r2SCAN ΔSCF on r2SCAN+rVV10 geometries predicts that a C atom (bonded to 3 H and C) of intact adsorbed SiMe3(OEt) on dried a-SiO2 slab with a free OH coverage of 1.4 nm⁻² and strained Si exposed at the surface (at a coverage of 0.69/nm²) (remark: its lab check passed, but had no case like this; one small patch, and a learned potential made the glass; the surface is metastable, as it has a lower form) has a C 1s BE (vs. E_vac of the adsorbate-free surface, one-point calibration to experiment) of 291.05 eV.